Calculated properties

Crystal	System	Functional	Mean distance from Li to 4 O neighbours (for the defect's Li, 80-site cell, one k-point) [Å]	Bond length O-O (at the defect, 80-site cell, one k-point) [Å]
bixbyite In2O3	lithium on the indium site, charge 0, C2 symmetry	PBEsol at r²SCAN's lattice	2.092	1.493